First-principles data

| compound | case | theory | calculated maximum gap around the Fermi energy [eV] | calculated E_gap (HOMO-LUMO) [eV] |
|---|---|---|---|---|
| CdI2 (cadmium iodide) | Zn-for-Cd substitution in a sheet, sublattice concentration 1/16 | HISS | 3.833 | 3.833 |